ScGaAl2N4 [Pm, #6], biaxially strained by -1% in the (100) plane
functional: r²SCAN
longest N–neighbour distance in the first coordination sphere: 2.124 Å
strain component in the direction normal to (100): 0.893 %

InAl4P4Sb [R3m], -3% uniaxial strain along [11-20]
functional: r²SCAN
mean transverse strain ε_trans: 0.726 %

GaAl4N5 [I4/m, #87]
functional: r²SCAN
theoretical band gap: 4.09 eV

Ta2ZrCN2 [P3m1, #156]
functional: PBEsol
remark: without LO-TO splitting
highest-frequency Γ mode without LO–TO splitting: 636 1/cm

scandium digermanide [Cmcm, #63], uniaxial strain ∥ [001]: +2.4%
functional: LDA
density of states within about 0.2 eV of the Fermi energy: 0.367 states/eV per atom
total energy per atom referenced to zero strain: 5.155 meV atom⁻¹
stress along the uniaxial loading direction (positive for tension): 3.970 GPa

AgLaY [Cmcm, #63]
functional: PET-MAD-S 1.6 (machine-learned potential)
remark: without LO-TO splitting
highest-frequency Γ mode without LO–TO splitting: 128 1/cm

Ge2SSe3 [P-3m1, #164]
functional: LDA
formation energy per atom: -0.19 eV per atom

Zr2PtNiGe2 [R3m]
functional: PBEsol
lowest zone-center optical phonon frequency (negative if imaginary): 102.5 1/cm